{"compound": "ScNi₃H", "space_group": "P6₃/mmc", "method": "r2SCAN", "magnetic moment [μB per atom]": 0.00}